Formula; Symmetry; Case; Theory; Remark; Result
In₅P₂Sb₃; Cm; -; r²SCAN; -; "a 7.713 Å; cell length b 4.453 Å; lattice constant c 18.40 Å"
Ta₂RuAl₃(101̄0) slab; P6₃/mmc; t_film = 4.4 Å; optB88-vdW; -; WF 3.79 eV
Ba₂Zn₄In₃Sn; C222; substitutional Co on the Zn site (Co_Zn) (site 2 of 3), 1 in every 12 substituted; PBEsol; doubtful; substitutional energy 1.27 eV
Pd₃Se₄; P1̄; substitutional S on the Se site (S_Se) (5-fold site), 1 in every 20 substituted; PBEsol; -; substitutional energy 0.12 eV
Be2ZnCd2SSe4; Cm; -; PBEsol; -; electron effective mass 0.15 m_0
Ti3Ru2; P4/mmm; -; vdW-DF-cx; doubtful: it includes the strain energy of another functional's geometry; formation energy -0.62 eV per atom
AlSF; P3m1; -; r²SCAN+D3(BJ); -; average volume per atom 18.9 A^3/atom
YSi3; I4/mmm; manganese substitutional on yttrium (17-fold site), 1 in 8; HSE06; -; "electronic density of states near the Fermi level (within about 0.4 eV) 0.298 states/eV per atom; DOS spin polarization near E_F 1.05 %; total spin moment per cell 4.525 μB; largest atomic spin magnetic moment 4.470 μB"
HgZn₂SeTe₂; Pm; neutral H at an interstitial site (Hᵢ), periodic cell with 24 atoms; r²SCAN+D3(BJ); -; "theoretical largest E_g near the Fermi energy 0.508 eV; theoretical gap between the highest occupied and lowest unoccupied levels 0.000 eV"
In₂Al₂NAs₃; Amm2; neutral antisite Al on the As sublattice (Al_As) (site 1 of 2), 32-atom simulation cell, with respect to the elemental phases; PBEsol; -; E_form 1.60 eV
MgLa₂Cu₂(101) slab; P4/mbm; t_film = 5.2 Å; HSE06; -; electronic density of states near the Fermi level (within about 0.2 eV) 0.723 states/eV per atom
InAl₄As₃Sb₂(010) slab; Imm2; t_film = 6.3 Å; HSE12s; -; electron affinity 4.83 eV
Se₄TeO; C2; -; LDA; -; electron effective mass 0.46 m_0
Pd2ZnIn2; P4/mbm; -; HSE06; doubtful: it includes the strain energy of another functional's geometry; formation energy -0.59 eV per atom
Mg₅Y(101) slab; P4/mmm; t_film = 16.7 Å; HSE06; doubtful: it includes the strain energy of another functional's geometry; E_surf 0.92 J/m2
Y₂IrNi₃; R3̄m; substitutional Au on the Ir site (Au_Ir), 1 in every 4 substituted; MS-PBEl; doubtful: it includes the strain energy of another functional's geometry; substitutional energy 0.02 eV